When the copper zinc oxide CuZn$_{2}$O$_{3}$ in P$\bar{4}$m2, #115 is calculated with r²SCAN, the net magnetic moment μ is 0.00 μB/atom.
We ran r2SCAN+U on the copper iron hafnium oxide CuFeHf$_{2}$O$_{6}$ in P2$_{1}$/c, #14 and found that its net magnetic moment μ is 0.00 μB/atom.
We ran r2SCAN+U on the iron molybdenum oxide Fe$_{2}$MoO$_{6}$ in P4$_{2}$/mnm, #136 and found that its net magnetic moment μ is 0.00 μB/atom.
When RuCoLaBaO$_{6}$ in P$\bar{1}$, #2 is calculated with r2SCAN+U, the net magnetic moment μ is 0.00 μB/atom.